First-principles data

PBEsol predicts that ZnIrP2 (R3m) has a density of states N(E) averaged over approximately EF ± 0.2 eV of 0.402 states/eV per atom and an average vF of 6.144 10⁵ m/s. r2SCAN gives Hf5C4N (R-3m) (+3.6% biaxial strain in the (0001) plane, other dimensions held) a density of states N(E) averaged over approximately EF ± 0.2 eV of 0.136 states/eV per atom, a strain energy Es of 58.44 meV per atom and an average in-plane normal stress (+ tensile, − compressive) of 19.94 GPa.